[B2GP-PLYP-D3(BJ)//ωB97X-D3(BJ)] ion-pair production in the gas phase (e + IrH(CO)4 → Ir(CO)4⁺ + H⁻ + e) (remark: not checked against measurements): 0 K thermochemical threshold energy = 9.44 eV
[optB88-vdW//r2SCAN+rVV10] amorphous Al2O3 with 7.2×10¹⁴ OH/cm², full inhibitor layer of hexamethyldisilazane (bound by SiMe3(NHSiMe3) + H* → SiC3H9* + SiC3H11N), supercell area 1.11 nm², surface density 2.7 molecules per nm² (remark: r2SCAN+rVV10 missed its lab check on layers' densities and losses; one patch of a glass that a learned potential made; the slab has a lower form; this layer may not form): average reaction energy per molecule = -0.95 eV, ΔEr of re-attaching the weakest-held molecule = -0.89 eV
[r2SCAN+rVV10] Y_Hf–V_O pair at the 180° (110) DW in polar o-phase Hf0.5Zr0.5O2 (Pca2_1), tetragonal pattern flipped across the wall, polar layers lined up, alternating cation planes stacked along c, complex in the +1 charge state occupying (0, 0, 0) and (0.25, -0.25, -0.25) of the nonpolar parent structure, 3-coordinated oxygen site, one complex every 74 Å² of wall (remark: not checked against measurements; the defect changes its form as the wall passes; a layer can be half reversed, so the wall's places are only nominal; the wall slides freely from some places; the wall is held partway through a step, so it depends on the defects' spacing; uncorrected for its images' field, which can attract the wall): defect-to-DW binding energy (positive means attraction) = 0.692 eV
[ωB97M-V without VV10//ωB97X-D3(BJ)] gaseous TaI, name: tantalum monoiodide (remark: not checked against measurements; a ground state's spin is unsure): electronic contribution to the mean static polarizability = 16.0 Å^3
[r2SCAN-D4//ωB97X-D3(BJ)] dissociative electron capture by Au(C2H4) in the gas phase to form Au⁻ and C2H4 (remark: not checked against measurements): 0 K thermochemical threshold energy = -1.46 eV
[HSE06-D3//r2SCAN+rVV10] AsH3 adsorbed on bare Si(100), with buckled dimers (p(2×2)), coverage 0.85 per nm², intact (remark: the same calculation in r2SCAN+rVV10 missed its lab check; at best metastable, as a reacted form is lower in r2SCAN+rVV10): adsorption energy, defined as E(adsorbate/surface) − E(surface) − E(free adsorbate) = -1.19 eV
[optB86b-vdW] three-layer WS2/MoS2/WS2 vdW heterostack with stacking order AbA-BcB-CbC (lowest layer first), bottom-up stacking notation, uppercase anions, strained into a commensurate 1×1 cell (remark: not checked against measurements): interlayer gap d between layers 1 and 2 from the bottom, measured between facing atomic planes = 3.049 angstrom, interlayer gap d between layers 2 and 3 from the bottom, measured between facing atomic planes = 3.067 angstrom
[rev-vdW-DF2] O substitutional at the Se site of freestanding single-layer 1T-SnSe2 (remark: such values missed their lab check): (0/2+) defect level above the top of the valence band = -0.53 eV, (0/2+) defect level below the bottom of the conduction band = 1.24 eV, defect level ε(+2/0) with respect to the vacuum level = -6.70 eV
[RPBE ΔSCF on r2SCAN+rVV10 geometries] bare Rh(111), Cl atom (bonded to Mo) of intact adsorbed MoO2Cl2, coverage 1.01 per nm² (remark: its lab check passed, but had no case like this; at best metastable, as a reacted form is lower; a charge-transfer final state, so the main line may lie higher): binding energy Eb of the chlorine 2p3/2 level with respect to the Fermi energy after calibration to one experimental line = 197.69 eV
[HSE06 on r2SCAN geometries] amorphous In-Ga-Zn oxide (In:Ga:Zn = 4:2:3), Zn atom (bonded to 4 O; to 5 O without the defect; 3.29 Å from the defect) at interstitial H (charge -1; as H on metal; nearest metals Zn at 1.7 Å, In at 2.0 Å, Zn at 2.4 Å, Ga at 3.2 Å and In at 3.2 Å) (remark: such values missed their lab check; a learned potential made the glass; usually not the lowest form at this charge): C_Q(⁶⁷Zn) = -15.4 MHz
[DFT (r2SCAN)] 4H-SiC (space group P63mc, hexagonal), In replacing Si (InSi), at the 2b Wyckoff position with 4 C nearest neighbours, average distance 1.89 Å: Q_Bader(In), q = -1 = 1.24 e
[rev-vdW-DF2] conversion of TiCl4* + H* to TiCl3* + HCl* on the Si termination of C49-TiSi2(021) (cell axes a < c < b) (remark: this method missed its lab check; the path may rise further; only an estimate, as no saddle converged): ΔE‡ from the separately adsorbed reactants = 0.58 eV
[DFT (r2SCAN)] amorphous In-Ga-Zn oxide (In:Ga:Zn = 1:1:2), O atom (bonded to 2 In and 1 Zn; to 3 In without the defect; 2.62 Å from the defect) at interstitial H (charge -1; as a hydroxyl; nearest metals Zn at 2.4 Å, Zn at 2.5 Å, Zn at 2.6 Å, In at 2.8 Å and Zn at 3.1 Å) (remark: not checked against measurements; a learned potential made the glass; it may ionize in a larger cell; metals trap two of the electrons, and in HSE06 such forms are almost never as stable as charge +1; without the cell's charged background, about 0.2 eV higher per unit of positive charge; with the core hole its sign may differ): initial-state O 1s core-level shift (CLS) from the mean O binding energy in the defect-free film = -0.95 eV, initial-state oxygen 1s core-electron binding energy minus that of the same atom without the defect = -0.39 eV
[optB88-vdW//r2SCAN+rVV10] clean Mo(110), bis(ethylbenzene)molybdenum adsorbed on a full inhibitor layer of aniline (bound by aniline → C6H6N* + ½ H2; 2.6 per nm²), A = 1.54 nm² per cell (remark: not checked against measurements; a structure isn't fully relaxed): energy change on adsorption of the intact molecule (negative if bound) = -1.10 eV
[HSE06 on r2SCAN+rVV10 geometries] Gd,Ta-codoped polar orthorhombic Hf0.5Zr0.5O2 (Pca2₁) with 12.5% Gd and 12.5% Ta on the cation sites, zero stress, one Hf12Zr12Gd4Ta4O64 SQS supercell, best unconstrained minimum-energy path found for switching 32 f.u. (remark: not checked against measurements; the saddle is unconfirmed; may be too low): energy barrier to polarisation reversal, ΔEb = 12.7 meV per formula unit
[r2SCAN + spin-orbit coupling + Boltzmann transport with a constant relaxation time] BaTl4 (space group C2/m), r2SCAN structure, axes b < c < a (remark: the same calculation in r2SCAN missed its lab check on Hall coefficients for a constant mean free path): ordinary ⟨RH⟩ (295 K, B → 0, orientation average) = -3.50 ×10⁻¹⁰ m³/C
[DFT (r2SCAN)] a-InGaZnO4, O atom (bonded to 1 In, 1 Ga and 1 Zn; 3.94 Å from the defect) at an O vacancy holding two H (charge 0; as one H on metal and a hydroxyl; the missing O was bonded to 3 In; nearest metals In at 2.0 Å, In at 2.1 Å, In at 2.3 Å, Zn at 3.0 Å and Zn at 3.2 Å) (remark: not checked against measurements; a learned potential made the glass; it may ionize in a larger cell; includes a lasting rearrangement of the glass; with the core hole its sign may differ): initial-state O 1s core-level shift (CLS) from the mean O binding energy in the defect-free film = -0.43 eV, initial-state oxygen 1s core-electron binding energy minus that of the same atom without the defect = -0.24 eV
[r2SCAN+rVV10] adsorbed H2O on bare Ta(110), coverage 0.81 per nm², reacted: split into OH (on Ta) and H (on Ta), 1 O-H bond opened (remark: this method missed its lab check; other products may be lower): ΔE_ads, reactive, from the gas phase (exothermic < 0) = -3.48 eV
[harmonic transition-state theory on rev-vdW-DF2] Al(CH3CH(CH2)CH3)2F* → Al(CH3CH(CH2)CH3)2* + F* on the Al/Ni-terminated NiAl(110) surface (remark: this method missed its lab check on barriers; no saddle was found on the path): log10 kf(200 °C) in s⁻¹ = 7.5, log10 kf(300 °C) in s⁻¹ = 8.8, log10 kf(400 °C) in s⁻¹ = 9.7, log10 of the reaction probability per incident gas molecule at 300 °C = 0.0
[r2SCAN+rVV10] α-AlF3(01-12) with an added AlF3 monomer, reaction Al* + 3 F* + 3 Hhfac(g) → Al(hfac)3(g) + 3 HF(g) at the added Al atom (originally bonded to 5 F), surface area of 1.92 nm² per cell (remark: this method missed its lab check on which materials etch): total reaction energy per atom removed = 1.96 eV
[r2SCAN+rVV10] bis(N,N'-diisopropylacetamidinato)iron adsorbed on α-cristobalite SiO2(101) with 4.9 single silanols per nm², associative (non-dissociative) adsorption at 0.61 nm⁻²: length of the shortest O-H···N H-bond, measured from the surface H atom to the acceptor = 1.80 angstrom, largest change in iron-nitrogen bond length on adsorption = 0.146 angstrom, largest change in carbon-nitrogen bond length on adsorption = 0.026 angstrom, largest change in C-C bond length on adsorption = -0.010 angstrom
[DFT-PBEsol] rocksalt MgO, N interstitial (N_{i}), at the energy minimum of the migration path (remark: a rival form or path lies close; not checked against measurements): lowest principal elastic dipole moment at charge -1 and EF = Ev (positive sign: defect expands the lattice) = 10.2 eV, middle eigenvalue of the elastic dipole tensor, charge state -1, EF at the valence band maximum (positive for lattice expansion) = 21.0 eV, P_max(q = -1, EF = E_VBM), largest eigenvalue of the elastic dipole tensor (positive = expansion) = 21.2 eV
[ωB97M-V/SMD//B3LYP-D4] aqueous cleavage of the Si-H bond of Si(SiH3)3-H (a cluster model of silicon) by HF with HCl, 3 more waters included explicitly, 1 mol dm⁻³ etchant with its components already associated, proceeds directly with no adduct (remark: this method missed its lab check; the change with temperature is unreliable): ΔG‡ at 80 °C (maximum rise in G from the reactants or any prior minimum) = 105.9 kJ/mol, base-10 logarithm of the per-bond Eyring rate in s⁻¹ at 80 °C and a pre-associated etchant concentration of 1 mol L⁻¹ = -2.8
[r2SCAN + spin-orbit coupling + Boltzmann transport with a constant mean free path] Zr2NiAs2 (space group P63/mmc, hexagonal), r2SCAN-optimized geometry (remark: the same calculation in r2SCAN missed its lab check): nH(295 K) from the magnitude of the mean Hall coefficient = 0.226 ×10²² cm⁻³, Hall mobility per nm of mean free path at 295 K = 5.90 cm² V⁻¹ s⁻¹